Computed values

derived from G₀W₀@r²SCAN predicts that BaThTe4 (P21) (gap: G0W0, wavelength: 1064, thickness: 500) has a quasi-particle gap from single-shot GW of 0.39 eV.